Computed values

Crystal	Space group	System	Method	Remark	Result
CePd2In8	C2/m, No. 12	-	PET-OMat-S (machine-learned potential)	-	Hill-averaged shear modulus GH 21.99 GPa; polycrystalline Young's modulus (Hill) 58.43 GPa; maximum zone-centre vibrational frequency of the computational cell 162.4 cm^-1; isotropic Poisson ratio (VRH) 0.329; longitudinal wave speed cL in a polycrystal 3.298 km s⁻¹; shear sound speed (polycrystalline) 1.666 km s⁻¹
Ga5PSb4	I-4, No. 82	neutral Sb_P center, 40-atom cell, from the pure elements	HSE06 hybrid DFT	doubtful: it includes the strain energy of another functional's geometry	defect formation energy 0.54 eV
fluorite-type PtSn2	Fm-3m, No. 225	-	DFT-LDA	doubtful: it includes the strain energy of another functional's geometry	enthalpy of formation -0.48 eV atom⁻¹
VNiGa (11-20) surface	P63/mmc, No. 194	6.2 Å film	HSE06 hybrid DFT	-	theoretical energy gap 0.00 eV
Sc3Zn4Al2	C2/m	(001) surface, 14.5 Å film	r2SCAN meta-GGA	-	avg. NN distance rNN 2.630 angstrom; vertical distance between the film's topmost and bottommost nuclei 12.45 angstrom; shortest interatomic distance 2.489 angstrom
MgLa2	Cmcm, No. 63	-	r2SCAN meta-GGA	-	enthalpy of formation -0.08 eV atom⁻¹
Zr4Pd2Bi5Sb	Fmm2	-	PET-OMat-S (machine-learned potential)	-	shear sound speed (polycrystalline) 1.691 km s⁻¹; Debye temperature from elastic wave velocities 195.7 K
Sr3BeN2O (110) surface	P4/mmm, No. 123	7.9 Å film	GGA-PBEsol	-	specific surface energy 0.60 J/m²
LiZrPtGa	F-43m, No. 216	-	HSE06 hybrid DFT	doubtful: it includes the strain energy of another functional's geometry	enthalpy of formation -1.00 eV atom⁻¹
RhPt2Zn (11-20) surface	R-3m, No. 166	9.6 Å film	HSE06 hybrid DFT	-	work function φ 4.72 eV
Ti2PdNi2	P4/mbm, No. 127	-	AM05	doubtful: it includes the strain energy of another functional's geometry	enthalpy of formation -0.51 eV atom⁻¹
Hf2RhAl3	R-3m, No. 166	-	r2SCAN meta-GGA	-	DOS near EF (about ±0.4 eV) 0.679 states/eV per atom